Simulation summary

crystal, space group, case, functional, remark, result
RuTiCN, Amm2, -, HSE06, -, mean density of states in a window of roughly ±0.2 eV centred on EF 0.254 states/eV per atom
NiAs-type AlAs, -, -, WC, -, mean density of states in a window of roughly ±0.2 eV centred on EF 0.190 states/eV per atom; average vF 6.991 10⁵ m/s
NbF4, I4/mmm, +2% axial strain in the [100] direction, vdW-DF2, -, "mean density of states in a window of roughly ±0.2 eV centred on EF 0.507 states/eV per atom; energy relative to the unstrained structure 3.412 meV/atom; uniaxial stress (+ tensile, − compressive) 4.570 GPa"
InAuSb2, Pmm2, lattice parameters set to InGaSb2 values, PBEsol, "doubtful: the cells may differ in a second way, such as a distortion that only some of them made, so their differences needn't come from the stated change", mean density of states in a window of roughly ±0.2 eV centred on EF 0.441 states/eV per atom; average vF 9.385 10⁵ m/s
Ca4PtPd, C2/m, -, PBEsol, -, mean density of states in a window of roughly ±0.2 eV centred on EF 0.410 states/eV per atom; isotropic shear modulus μ (Hill approximation) 6.85 GPa; E_VRH 18.65 GPa; ν_VRH 0.362; polycrystalline longitudinal sound velocity 2.783 km s⁻¹; polycrystalline shear wave velocity 1.294 km s⁻¹
HfTaNbAu, F-43m, -, WC, -, mean density of states in a window of roughly ±0.2 eV centred on EF 0.870 states/eV per atom; average vF 3.288 10⁵ m/s
Pt2Au, I4/mmm, -, r2SCAN, -, mean density of states in a window of roughly ±0.2 eV centred on EF 1.196 states/eV per atom; average vF 3.716 10⁵ m/s; direction-averaged Drude plasma frequency 6.322 eV; intraband plasma frequency ωp (E ∥ ab) 6.643 eV; Drude plasma energy ħω_p along the c axis 5.624 eV; direction-averaged resistivity scaling figure of merit (ρ0λ) 6.693 10⁻¹⁶ Ω m²
TiRu2Sn, Fm-3m, lattice parameters set to ZrRu2Sn values, PBEsol, -, mean density of states in a window of roughly ±0.2 eV centred on EF 0.204 states/eV per atom; average vF 1.874 10⁵ m/s
CdY2ScN, P4/mmm, -, PBEsol, -, mean density of states in a window of roughly ±0.2 eV centred on EF 0.749 states/eV per atom; isotropic shear modulus μ (Hill approximation) 63.62 GPa; E_VRH 155.8 GPa; c11 183.0 GPa; c12 27.43 GPa; c13 64.41 GPa
Au4CuIn, C2/m, -, LDA, -, mean density of states in a window of roughly ±0.2 eV centred on EF 0.273 states/eV per atom
Sc3ZrCu2, P4/mmm, "+2.4% biaxial strain in the (001) plane, other dimensions held", PBEsol, -, mean density of states in a window of roughly ±0.2 eV centred on EF 0.923 states/eV per atom; energy relative to the unstrained structure 13.12 meV/atom; average in-plane stress (tensile positive) 4.462 GPa
YGa3Al2, P-3m1, -, r2SCAN, -, mean density of states in a window of roughly ±0.2 eV centred on EF 0.196 states/eV per atom; direction-averaged Drude plasma frequency 4.907 eV; intraband plasma frequency ωp (E ∥ ab) 5.405 eV; Drude plasma energy ħω_p along the c axis 3.716 eV; direction-averaged resistivity scaling figure of merit (ρ0λ) 21.94 10⁻¹⁶ Ω m²; ρλ perpendicular to the c-axis 19.02 10⁻¹⁶ Ω m²
L10 AuCu, -, +1% axial strain in the [100] direction, PBEsol, -, "mean density of states in a window of roughly ±0.2 eV centred on EF 0.285 states/eV per atom; average vF 9.542 10⁵ m/s; uniaxial stress (+ tensile, − compressive) 1.092 GPa"
infinite-layer SrCuO2, P4/mmm, "+1.6% biaxial strain in the (001) plane, other dimensions held", LDA, -, mean density of states in a window of roughly ±0.2 eV centred on EF 0.179 states/eV per atom; average vF 6.724 10⁵ m/s; energy relative to the unstrained structure 8.390 meV/atom; average in-plane stress (tensile positive) 6.489 GPa
Ta4NiCo, I422, +1.5% axial strain in the [001] direction, BEEF-vdW, -, "mean density of states in a window of roughly ±0.2 eV centred on EF 0.974 states/eV per atom; energy relative to the unstrained structure 3.285 meV/atom; uniaxial stress (+ tensile, − compressive) 4.516 GPa"
BaSbSi, P-6m2, -, HSE06, -, mean density of states in a window of roughly ±0.2 eV centred on EF 0.379 states/eV per atom; average vF 8.042 10⁵ m/s
ordered Hf3Te0.5Se1.5, Amm2, "(001) biaxial strain, ε = +1%", optB88-vdW, -, mean density of states in a window of roughly ±0.2 eV centred on EF 0.371 states/eV per atom
Co2MnNiB2, Fmm2, sheared by +2.25% between the [001] and [100] axes, HSE06, -, mean density of states in a window of roughly ±0.2 eV centred on EF 0.141 states/eV per atom; spin polarisation of the electronic states near the Fermi level 62.89 %; largest local magnetic moment (spin contribution) 3.630 Bohr magnetons; energy relative to the unstrained structure 1.984 meV/atom; shear component of the stress tensor 3.068 GPa
Ir7Cd, Fm-3m, lattice parameters set to Ir7In values, SCAN, doubtful, mean density of states in a window of roughly ±0.2 eV centred on EF 0.733 states/eV per atom
NiTiAl2, P3m1, -, rSCAN, -, mean density of states in a window of roughly ±0.2 eV centred on EF 0.652 states/eV per atom; average vF 2.495 10⁵ m/s
Si3C2Ge, I-4m2, +3% biaxial strain in the (100) plane, PBEsol, -, mean density of states in a window of roughly ±0.2 eV centred on EF 0.206 states/eV per atom; direction-averaged Drude plasma frequency 4.885 eV; direction-averaged resistivity scaling figure of merit (ρ0λ) 17.69 10⁻¹⁶ Ω m²; average in-plane stress (tensile positive) 4.653 GPa
IrB, P-6m2, -, r2SCAN, -, mean density of states in a window of roughly ±0.2 eV centred on EF 0.379 states/eV per atom; average vF 4.630 10⁵ m/s; direction-averaged Drude plasma frequency 5.176 eV; intraband plasma frequency ωp (E ∥ ab) 5.696 eV; Drude plasma energy ħω_p along the c axis 3.934 eV; direction-averaged resistivity scaling figure of merit (ρ0λ) 11.11 10⁻¹⁶ Ω m²
Sc3RuAl3Sn2, P-62m, -, HSE06, -, mean density of states in a window of roughly ±0.2 eV centred on EF 0.203 states/eV per atom
AuF2, Cmce, -, HISS, -, mean density of states in a window of roughly ±0.2 eV centred on EF 0.318 states/eV per atom